We ran r²SCAN on CaPtO2 in No. 12 and found that its shear modulus G is 59 GPa and its Young's modulus E is 153 GPa.
We ran r²SCAN on Cd2Ga4SiP4S4 in No. 81 and found that its shear modulus G is 36 GPa and its Young's modulus E is 91 GPa.
When NiTiSi2O7 in No. 1 is calculated with r2SCAN+U, the shear modulus G is 84 GPa and the Young's modulus E is 215 GPa.
We ran r²SCAN on OsGe2 in C2/m and found that its shear modulus G is 119 GPa and its Young's modulus E is 293 GPa.
We ran r2SCAN+rVV10 on realgar (As4S4) and found that its shear modulus G is 9 GPa and its Young's modulus E is 22 GPa.
We ran r2SCAN+rVV10 on Li2SrSiTe4 in Pnma and found that its shear modulus G is 9 GPa and its Young's modulus E is 23 GPa.
We ran r²SCAN on L12 FePd3 and found that its shear modulus G is 72 GPa and its Young's modulus E is 192 GPa.
When Sr4Zn4Sn19 in No. 217 is calculated with r²SCAN, the shear modulus G is 17 GPa and the Young's modulus E is 44 GPa.
We ran r²SCAN on Fe3Co9Si3B in No. 107 and found that its shear modulus G is 113 GPa and its Young's modulus E is 294 GPa.
When Ti2Nb3MoC6 in C2/m is calculated with r²SCAN, the shear modulus G is 208 GPa and the Young's modulus E is 507 GPa.
We ran r²SCAN on Sc2SbBr2 in P-3m1 and found that its shear modulus G is 12 GPa and its Young's modulus E is 31 GPa.
We ran r2SCAN+rVV10 on TlTaSe3 in No. 62 and found that its shear modulus G is 17 GPa and its Young's modulus E is 44 GPa.